First-principles data

near-interfacial V_In defect containing 2 added H atoms, a-HfO2 on a-In2O3, 3.0 Å into the a-In2O3 from interface 1 | r²SCAN (remark: one site in one model; includes a wider rearrangement of the stack; not checked against measurements) | binding energy (positive if bound) relative to 2 separate atoms of interstitial H 4.9 Å into the amorphous In2O3, Fermi level at the VBM of amorphous In2O3 -0.83 eV | interstitial-H binding energy (positive if bound) relative to 2 separate H_i 4.9 Å into amorphous In2O3, Fermi energy at the a-In2O3 gap center 0.27 eV | energy gained by binding 2 separate interstitial H atoms from 4.9 Å into a-In2O3 (positive if bound), EF at the bottom of the a-In2O3 conduction band 0.58 eV